Calculated properties

- Sn5Ge5Si6 (P3m1), neutral Sn interstitial, 48-atom cell, from the pure elements: r2SCAN defect formation energy 2.59 eV